bare α-quartz SiO2(0001), closed by siloxane bridges, band of the antisymmetric deformation of CH3 bonded to Si (6 modes per cell) at the reacting site after the step SiMe3(NMe2) → SiMe3* + NMe2*, 1.4 nm² cell
functional: PBEsol
remark: not checked against measurements; the product may have lower forms
IR intensity per cell with the field normal to the surface: 9.5 km/mol